Simulation summary

## Cd₂Pt₂Ba [I4/mmm]
r2SCAN results
flat-surface absorptance averaged over the solar spectrum: 45 %
LSPR quality factor −ε′/ε″ (λ = 633 nm): 0.00
optical reflectivity at a wavelength of 633 nm: 49 %
T_vis (daylight, 10 nm thick film): 30 %
reflectance difference between polarizations at 633 nm: 16 points
⟨ε2^inter⟩ (λ = 800–2500 nm): 22.9

## Mg₄SrP [Cmcm]
r2SCAN results
flat-surface absorptance averaged over the solar spectrum: 34 %
LSPR quality factor −ε′/ε″ (λ = 532 nm): 0.76
optical reflectivity at a wavelength of 532 nm: 65 %
T_vis (daylight, 10 nm thick film): 22 %
reflectance difference between polarizations at 532 nm: 16 points
ωp,mid/ωp,max (principal values): 0.97

## PtAlGe [F-43m]
r2SCAN results
flat-surface absorptance averaged over the solar spectrum: 37 %
LSPR quality factor −ε′/ε″ (λ = 633 nm): 0.54
optical reflectivity at a wavelength of 633 nm: 53 %
T_vis (daylight, 10 nm thick film): 45 %

## In₂Pt₂Ba [I4/mmm]
r²SCAN+rVV10 results
flat-surface absorptance averaged over the solar spectrum: 37 %
ωp,mid/ωp,max (principal values): 1
spectrally averaged (400–700 nm) volume-normalised absorption of a small nanosphere in water: 23.9 μm² per μm³

## SnPt₂Y [P6₃/mmc]
r2SCAN results
flat-surface absorptance averaged over the solar spectrum: 43 %
LSPR quality factor −ε′/ε″ (λ = 633 nm): 0.29
optical reflectivity at a wavelength of 633 nm: 53 %
T_vis (daylight, 10 nm thick film): 44 %

## Al₂Zn₂Sr [I4/mmm]
r2SCAN results
flat-surface absorptance averaged over the solar spectrum: 38 %
LSPR quality factor −ε′/ε″ (λ = 633 nm): 0.00
optical reflectivity at a wavelength of 633 nm: 54 %
T_vis (daylight, 10 nm thick film): 21 %
reflectance difference between polarizations at 633 nm: 14 points

## Mg2Ga2N [P-3m1]
r²SCAN+rVV10 results
flat-surface absorptance averaged over the solar spectrum: 34 %
LSPR quality factor −ε′/ε″ (λ = 633 nm): 0.63
optical reflectivity at a wavelength of 633 nm: 65 %
T_vis (daylight, 10 nm thick film): 36 %
reflectance difference between polarizations at 633 nm: 39 points

## CuHf₄Si₄ [C2/m]
r2SCAN results
flat-surface absorptance averaged over the solar spectrum: 47 %
LSPR quality factor −ε′/ε″ (λ = 633 nm): 0.00
optical reflectivity at a wavelength of 633 nm: 51 %
reflectance difference between polarizations at 633 nm: 3 points
ωp,mid/ωp,max (principal values): 0.92

## PdMgAs [I4/mmm]
r2SCAN results
flat-surface absorptance averaged over the solar spectrum: 46 %
LSPR quality factor −ε′/ε″ (λ = 633 nm): 0.23
optical reflectivity at a wavelength of 633 nm: 48 %
T_vis (daylight, 10 nm thick film): 45 %
reflectance difference between polarizations at 633 nm: 11 points
ωp,mid/ωp,max (principal values): 1

## RhMgLu₂ [Fm3̄m]
r²SCAN+rVV10 results
flat-surface absorptance averaged over the solar spectrum: 46 %
LSPR quality factor −ε′/ε″ (λ = 633 nm): 0.00
optical reflectivity at a wavelength of 633 nm: 30 %
T_vis (daylight, 10 nm thick film): 46 %
reflectance difference between polarizations at 633 nm: 0 points
⟨ε2^inter⟩ (λ = 800–2500 nm): 26.2

## Sn₂In₄CdCa [P4/mmm]
r2SCAN results
flat-surface absorptance averaged over the solar spectrum: 16 %
LSPR quality factor −ε′/ε″ (λ = 532 nm): 1.74
optical reflectivity at a wavelength of 532 nm: 83 %
T_vis (daylight, 10 nm thick film): 14 %
reflectance difference between polarizations at 532 nm: 6 points

## TaInSe₂ [P6̄m2]
r²SCAN+rVV10 results
flat-surface absorptance averaged over the solar spectrum: 53 %
LSPR quality factor −ε′/ε″ (λ = 633 nm): 0.00
optical reflectivity at a wavelength of 633 nm: 45 %
T_vis (daylight, 10 nm thick film): 49 %
reflectance difference between polarizations at 633 nm: 15 points

## InY₂ [P6₃/mmc]
r2SCAN results
flat-surface absorptance averaged over the solar spectrum: 50 %
LSPR quality factor −ε′/ε″ (λ = 633 nm): 0.00
optical reflectivity at a wavelength of 633 nm: 49 %
T_vis (daylight, 10 nm thick film): 33 %
reflectance difference between polarizations at 633 nm: 5 points
⟨ε2^inter⟩ (λ = 800–2500 nm): 23.7

## NiAs-type ZrTe [P63/mmc]
r²SCAN+rVV10 results
flat-surface absorptance averaged over the solar spectrum: 45 %
LSPR quality factor −ε′/ε″ (λ = 633 nm): 0.00
optical reflectivity at a wavelength of 633 nm: 51 %
T_vis (daylight, 10 nm thick film): 28 %
reflectance difference between polarizations at 633 nm: 2 points
⟨ε2^inter⟩ (λ = 800–2500 nm): 36.4

## RbCdIn7 [P4/mmm]
r²SCAN+rVV10 results
flat-surface absorptance averaged over the solar spectrum: 21 %
LSPR quality factor −ε′/ε″ (λ = 633 nm): 0.99
optical reflectivity at a wavelength of 633 nm: 77 %
T_vis (daylight, 10 nm thick film): 19 %
reflectance difference between polarizations at 633 nm: 8 points
⟨ε2^inter⟩ (λ = 800–2500 nm): 65.3

## HfSiS [P4/nmm]
r2SCAN results
flat-surface absorptance averaged over the solar spectrum: 54 %
LSPR quality factor −ε′/ε″ (λ = 633 nm): 0.00
optical reflectivity at a wavelength of 633 nm: 43 %